Calculated properties

Crystal  Space group  Method  Result
sanguite (KCuCl<sub>3</sub>)  -  r2SCAN+rVV10  root-mean-square displacement of K along one axis at 0 K 0.069 Å; root-mean-square displacement of Cu along one axis at 0 K 0.053 Å; root-mean-square displacement of Cl along one axis at 0 K 0.064 Å
BaPt  #194  r2SCAN  root-mean-square displacement of Ba along one axis at 0 K 0.042 Å; root-mean-square displacement of Pt along one axis at 0 K 0.037 Å
Ba<sub>2</sub>IrO<sub>4</sub>  #142  r2SCAN  root-mean-square displacement of Ba along one axis at 0 K 0.036 Å; root-mean-square displacement of Ir along one axis at 0 K 0.026 Å; root-mean-square displacement of O along one axis at 0 K 0.063 Å
KLuP<sub>2</sub>O<sub>7</sub>  #14  r2SCAN  root-mean-square displacement of K along one axis at 0 K 0.072 Å; root-mean-square displacement of Lu along one axis at 0 K 0.032 Å; root-mean-square displacement of P along one axis at 0 K 0.043 Å; root-mean-square displacement of O along one axis at 0 K 0.064 Å
La<sub>3</sub>OsO<sub>7</sub>  #63  r2SCAN  root-mean-square displacement of La along one axis at 0 K 0.035 Å; root-mean-square displacement of Os along one axis at 0 K 0.026 Å; root-mean-square displacement of O along one axis at 0 K 0.060 Å
orthorhombic PdSi  -  r2SCAN  root-mean-square displacement of Pd along one axis at 0 K 0.036 Å; root-mean-square displacement of Si along one axis at 0 K 0.049 Å
BaSe<sub>2</sub>  #15  r2SCAN+rVV10  root-mean-square displacement of Ba along one axis at 0 K 0.042 Å; root-mean-square displacement of Se along one axis at 0 K 0.050 Å
BaLaCuS3  Pnma  r2SCAN  root-mean-square displacement of Ba along one axis at 0 K 0.038 Å; root-mean-square displacement of La along one axis at 0 K 0.037 Å; root-mean-square displacement of Cu along one axis at 0 K 0.052 Å; root-mean-square displacement of S along one axis at 0 K 0.052 Å
La<sub>2</sub>Mn<sub>2</sub>O<sub>3</sub>Se<sub>2</sub>  #139  r2SCAN  root-mean-square displacement of La along one axis at 0 K 0.034 Å; root-mean-square displacement of Mn along one axis at 0 K 0.052 Å; root-mean-square displacement of O along one axis at 0 K 0.061 Å; root-mean-square displacement of Se along one axis at 0 K 0.044 Å
Ca<sub>3</sub>SnTe<sub>4</sub>  #123  r2SCAN+rVV10  root-mean-square displacement of Ca along one axis at 0 K 0.055 Å; root-mean-square displacement of Sn along one axis at 0 K 0.048 Å; root-mean-square displacement of Te along one axis at 0 K 0.041 Å
Zr<sub>6</sub>FeTe<sub>2</sub>  #189  r2SCAN  root-mean-square displacement of Zr along one axis at 0 K 0.038 Å; root-mean-square displacement of Fe along one axis at 0 K 0.046 Å; root-mean-square displacement of Te along one axis at 0 K 0.033 Å
Rb<sub>2</sub>SiF<sub>6</sub>  #225  r2SCAN  root-mean-square displacement of Rb along one axis at 0 K 0.053 Å; root-mean-square displacement of Si along one axis at 0 K 0.050 Å; root-mean-square displacement of F along one axis at 0 K 0.070 Å
ordered Cd<sub>0.5</sub>Zn<sub>0.5</sub>S  #33  r2SCAN  root-mean-square displacement of Cd along one axis at 0 K 0.045 Å; root-mean-square displacement of Zn along one axis at 0 K 0.048 Å; root-mean-square displacement of S along one axis at 0 K 0.051 Å
GdTi<sub>2</sub>O<sub>5</sub>  #55  r2SCAN+U  root-mean-square displacement of Gd along one axis at 0 K 0.032 Å; root-mean-square displacement of Ti along one axis at 0 K 0.038 Å; root-mean-square displacement of O along one axis at 0 K 0.057 Å
Ag2CuMnO4  P2/m  r2SCAN+U  root-mean-square displacement of Ag along one axis at 0 K 0.041 Å; root-mean-square displacement of Cu along one axis at 0 K 0.040 Å; root-mean-square displacement of Mn along one axis at 0 K 0.036 Å; root-mean-square displacement of O along one axis at 0 K 0.054 Å
AuCr<sub>2</sub>Se<sub>4</sub>  #227  r2SCAN  root-mean-square displacement of Au along one axis at 0 K 0.039 Å; root-mean-square displacement of Cr along one axis at 0 K 0.044 Å; root-mean-square displacement of Se along one axis at 0 K 0.041 Å
BaZnCr<sub>2</sub>O<sub>8</sub>  #148  r2SCAN  root-mean-square displacement of Ba along one axis at 0 K 0.041 Å; root-mean-square displacement of Zn along one axis at 0 K 0.045 Å; root-mean-square displacement of Cr along one axis at 0 K 0.040 Å; root-mean-square displacement of O along one axis at 0 K 0.063 Å
C4H8Cl2CoO2  C2/c  r2SCAN+rVV10  root-mean-square displacement of Co along one axis at 0 K 0.048 Å; root-mean-square displacement of H along one axis at 0 K 0.134 Å; root-mean-square displacement of C along one axis at 0 K 0.066 Å; root-mean-square displacement of O along one axis at 0 K 0.064 Å; root-mean-square displacement of Cl along one axis at 0 K 0.060 Å
Ti<sub>3</sub>Zn<sub>3</sub>C  #227  r2SCAN  root-mean-square displacement of Ti along one axis at 0 K 0.041 Å; root-mean-square displacement of Zn along one axis at 0 K 0.041 Å; root-mean-square displacement of C along one axis at 0 K 0.054 Å
La<sub>4</sub>MgSi<sub>3</sub>O<sub>13</sub>  #173  r2SCAN  root-mean-square displacement of La along one axis at 0 K 0.033 Å; root-mean-square displacement of Mg along one axis at 0 K 0.056 Å; root-mean-square displacement of Si along one axis at 0 K 0.041 Å; root-mean-square displacement of O along one axis at 0 K 0.059 Å
Ba<sub>2</sub>CaC<sub>6</sub>O<sub>6</sub>N<sub>6</sub>  #148  r2SCAN  root-mean-square displacement of Ba along one axis at 0 K 0.039 Å; root-mean-square displacement of Ca along one axis at 0 K 0.050 Å; root-mean-square displacement of C along one axis at 0 K 0.053 Å; root-mean-square displacement of O along one axis at 0 K 0.061 Å; root-mean-square displacement of N along one axis at 0 K 0.060 Å
sulvanite (Cu<sub>3</sub>VS<sub>4</sub>)  -  r2SCAN  root-mean-square displacement of Cu along one axis at 0 K 0.049 Å; root-mean-square displacement of V along one axis at 0 K 0.039 Å; root-mean-square displacement of S along one axis at 0 K 0.049 Å
RbNdW<sub>2</sub>O<sub>8</sub>  #15  r2SCAN  root-mean-square displacement of Rb along one axis at 0 K 0.048 Å; root-mean-square displacement of Nd along one axis at 0 K 0.031 Å; root-mean-square displacement of W along one axis at 0 K 0.028 Å; root-mean-square displacement of O along one axis at 0 K 0.057 Å
CaCoTeO<sub>6</sub>  #5  r2SCAN+U  root-mean-square displacement of Ca along one axis at 0 K 0.048 Å; root-mean-square displacement of Co along one axis at 0 K 0.034 Å; root-mean-square displacement of Te along one axis at 0 K 0.029 Å; root-mean-square displacement of O along one axis at 0 K 0.054 Å
AgMnO<sub>2</sub>  #12  r2SCAN+U  root-mean-square displacement of Ag along one axis at 0 K 0.042 Å; root-mean-square displacement of Mn along one axis at 0 K 0.039 Å; root-mean-square displacement of O along one axis at 0 K 0.054 Å
RbPSeS<sub>2</sub>  #71  r2SCAN+rVV10  root-mean-square displacement of Rb along one axis at 0 K 0.058 Å; root-mean-square displacement of P along one axis at 0 K 0.053 Å; root-mean-square displacement of Se along one axis at 0 K 0.051 Å; root-mean-square displacement of S along one axis at 0 K 0.067 Å
Li<sub>2</sub>ZrTeO<sub>6</sub>  #146  r2SCAN  root-mean-square displacement of Li along one axis at 0 K 0.089 Å; root-mean-square displacement of Zr along one axis at 0 K 0.033 Å; root-mean-square displacement of Te along one axis at 0 K 0.027 Å; root-mean-square displacement of O along one axis at 0 K 0.055 Å
Rb<sub>6</sub>IBr<sub>5</sub>  #12  r2SCAN+rVV10  root-mean-square displacement of Rb along one axis at 0 K 0.057 Å; root-mean-square displacement of I along one axis at 0 K 0.052 Å; root-mean-square displacement of Br along one axis at 0 K 0.059 Å
RbGaH<sub>2</sub>AsO<sub>4</sub>F<sub>3</sub>  #15  r2SCAN  root-mean-square displacement of Rb along one axis at 0 K 0.056 Å; root-mean-square displacement of Ga along one axis at 0 K 0.040 Å; root-mean-square displacement of H along one axis at 0 K 0.135 Å; root-mean-square displacement of As along one axis at 0 K 0.042 Å; root-mean-square displacement of O along one axis at 0 K 0.070 Å; root-mean-square displacement of F along one axis at 0 K 0.067 Å
Ag<sub>2</sub>NiO<sub>2</sub>  #166  r2SCAN+U  root-mean-square displacement of Ag along one axis at 0 K 0.041 Å; root-mean-square displacement of Ni along one axis at 0 K 0.038 Å; root-mean-square displacement of O along one axis at 0 K 0.065 Å
Ba<sub>5</sub>PN<sub>5</sub>  #12  r2SCAN  root-mean-square displacement of Ba along one axis at 0 K 0.039 Å; root-mean-square displacement of P along one axis at 0 K 0.043 Å; root-mean-square displacement of N along one axis at 0 K 0.064 Å
PdPtF<sub>6</sub>  #14  r2SCAN  root-mean-square displacement of Pd along one axis at 0 K 0.037 Å; root-mean-square displacement of Pt along one axis at 0 K 0.030 Å; root-mean-square displacement of F along one axis at 0 K 0.064 Å